Crystal & System & Theory & Remark & Result \\
\hline
indium zinc oxide (amorphous, 1 In per 2 Zn) & In atom (neighbours O at 2.08, 2.14, 2.14, 2.18 and 2.24 Å; nearest metal Zn at 2.93 Å; 7.38 Å from the defect) at an O vacancy (charge +1; the missing O was bonded to 1 In and 3 Zn; nearest metals In at 2.2 Å, Zn at 2.4 Å, Zn at 2.5 Å, Zn at 2.6 Å and Zn at 3.3 Å) & LAK on r2SCAN geometries & a learned potential made the glass; the structure isn't a minimum in HSE06; it may ionize in a larger cell; this form is never the stable one in HSE06 & N_s↑ − N_s↓ in the atom's PAW sphere 0.000 electrons; spin-up minus spin-down p occupancy of the atom's PAW sphere 0.000 electrons; on-site d spin population (PAW sphere) 0.000 electrons \\
the gas-phase dissociative ionization e⁻ + PGMEA → CH3OCH2CH(CH3)OCO + CH3⁺ + 2 e⁻ & parent molecule: 1-methoxy-2-propyl acetate & r2SCAN-D4//ωB97X-D3(BJ) & - & reaction threshold energy from thermochemistry at 0 K 13.84 eV \\
low-density a-InGaZnO4 model with ρ = 5.24 g·cm⁻³ & In atom (bonded to 5 O at 2.09 to 2.31 Å), defect-free quenched configuration #5 & r2SCAN with semicore states & such values missed their lab check, which had only other elements; a learned potential made the glass & quadrupole coupling constant C_Q of ¹¹⁵In -202 MHz \\
adsorbed Ru(PF2)(PF3) on Ru(0001) & - & r2SCAN+rVV10//rev-vdW-DF2 & the same calculation in rev-vdW-DF2 missed its lab check & formation energy taking Ru(s), HF(g), PH3(g) and H2(g) as the reference states -5.42 eV \\
gas-phase dissociative electron attachment e⁻ + Ir(OMe)3 → Ir(OMe)2⁻ + OCH3 & - & PBE0-D3(BJ)//ωB97X-D3(BJ) & not checked against measurements & reaction threshold energy from thermochemistry at 0 K 1.03 eV \\
reaction Al(CH3CH(CH2)CH3)3* → Al(CH3CH(CH2)CH3)2* + CH3CH(CH2)CH3* on Al-terminated Al3Ti(110) & - & harmonic transition-state theory on RPBE//rev-vdW-DF2 & - & base-10 logarithm of the per-site reverse rate constant in s⁻¹ at 300 °C and unit coverages 4.2; reactive sticking coefficient at 300 °C (log10) -12.8 \\
clean Mo(110) surface & HfCl4 adsorbed on a full inhibitor layer of ethanol (bound by EtOH → C2H5O* + ½ H2; 5.9 per nm²), less one molecule per cell,, supercell area of 1.54 nm² & r2SCAN+rVV10 & not checked against measurements; it binds more strongly between the inhibitors; its electronic state is in doubt; the reference layer relaxed to a lower form & E_ads of the molecule (negative = bound) -0.36 eV \\
amorphous SiO2 with 4.1×10¹⁴ OH/cm² & reaction O-[C5H15N2Si]* + MoO2Cl2 → O-MoOCl2(O[C5H15N2Si])* at a full inhibitor layer of tris(dimethylamino)(methyl)silane (bound by SiMe(NMe2)3 + H* → SiC5H15N2* + C2H7N; 1.4 per nm²), less one molecule per cell,, 1.45 nm² slab cell, gas phase at 10 Pa & transition-state theory on rev-vdW-DF2//r2SCAN+rVV10 & not checked against measurements; one patch of a glass that a learned potential made; the product can fall back, so it assumes a further step that takes 1 s; the slab has a lower form; with estimated vibrations & log10 of the net turnover frequency in s⁻¹ at 250 °C, neglecting competing reactions -15.7; log10 of the net turnover frequency in s⁻¹ at 400 °C, neglecting competing reactions -13.9; log10 of the net turnover frequency in s⁻¹ at 550 °C, neglecting competing reactions -14.0 \\